Simulation summary

Q: What does DFT-HSE06 give for Tl2BaF4 [I4/mmm]?
A: The computed least direct gap is 4.69 eV.

Q: What does DFT-r2SCAN give for lithium titanium oxyphosphate (LiTiO(PO4)) [Aem2]?
A: The computed least direct gap is 4.01 eV.